First-principles data

With r2SCAN, we obtain for the hexagonal ErHPo (10-11) surface in P-6m2, no. 187 (remark: may be polar) a γ_surf of 0.63 J/m².
With r2SCAN, we obtain for orthorhombic Ba₂ZnSi₃ in Fmmm, no. 69 a modulus of rigidity (G) of 44 GPa and an elastic modulus (E) of 105 GPa.
With r2SCAN, we obtain for the L12 Fe₃Ni (110) surface in Pm-3m, no. 221 a γ_surf of 2.38 J/m².
Calculations on tetragonal BaAg₂SiS₄ in I-42m, no. 121 with HSE06 yield a HSE06 minimum same-k energy spacing from the lowest conduction band to the next near the conduction band minimum (up to 5 eV) of 1.53 eV.
In the lab, NiSi2 (Fm-3m) shows a formation enthalpy of -87 kJ/mol. Calculations on cubic nickel disilicide in Fm-3m, no. 225 with PBEsol yield a formation energy per atom of -0.45 eV per atom.
Calculations on rhombohedral ordered ZnSe₀.₂₅S₀.₇₅ in R3m, no. 160 with r2SCAN yield a modulus of rigidity (G) of 34 GPa and an elastic modulus (E) of 89 GPa.
With r2SCAN, we obtain for Ca2GdRuO6 in P21/c a volume per atom of 12.9 Å^3/atom.
Calculations on trigonal KAgGeF₆ in P312, no. 149 with r2SCAN+rVV10 yield a volume per atom of 16.1 Å^3/atom.
Calculations on orthorhombic YGaN₂ in Pna2₁, no. 33 with HSE06 yield a calculated minimum vertical gap between the valence and conduction bands of 3.61 eV, a mass per unit volume of 5.43 g/cc and a ΔE vs. competing phases of 177 meV atom⁻¹.
With r2SCAN, we obtain for Mg2GeO4 in Fd-3m a maximum directional lattice thermal conductivity at 300 K from the Boltzmann transport equation with r2SCAN of 34.19 W/m-K.
With r2SCAN, we obtain for orthorhombic Ca₃Ni₂Sn₇ in Cmmm, no. 65 an intermediate-to-maximum principal plasma frequency ratio of 0.98, a solar-weighted absorptance of a planar surface of 38 %, a light transmittance τv of a layer of thickness 200 nm under daylight illumination of 0.00 %, a −ε1/ε2 at 555 nm of 0.00, a R(555 nm) of 48 % and a reflectance contrast between polarisations at 555 nm of 11 points.
As measured, TaBO4 (I41/amd) has a density of 7.86 g/cm³ (behierite). Calculations on zircon-type tantalum borate with r2SCAN+rVV10 yield a mass per unit volume of 8.05 g/cc, a ΔE vs. competing phases of -89 meV atom⁻¹ and a cohesive energy per atom of 7.33 eV per atom.
Calculations on MnAsO4 in P21/c with Boltzmann equation in the hybrid HSE06 yield a coherence fraction κC/κL at 300 K (HSE06, BTE) of 17.57 % and a mean phonon Γ/ω (HSE06, 300 K) of 3.4 %.
With r2SCAN, we obtain for monoclinic Sc₂AlN in C2/c, no. 15 a volume per atom of 16.1 Å^3/atom.
Calculations on tetragonal Hg₃BeSe₄ in I-42m, no. 121 with r2SCAN+rVV10 yield a mass per unit volume of 7.58 g/cc, a ΔE vs. competing phases of 38 meV atom⁻¹ and a cohesive energy per atom of 2.49 eV per atom.
Calculations on glaserite-type thallium molybdate in P-3m1, no. 164 with r2SCAN yield a mass per unit volume of 6.83 g/cc, a ΔE vs. competing phases of 9 meV atom⁻¹ and a cohesive energy per atom of 4.69 eV per atom.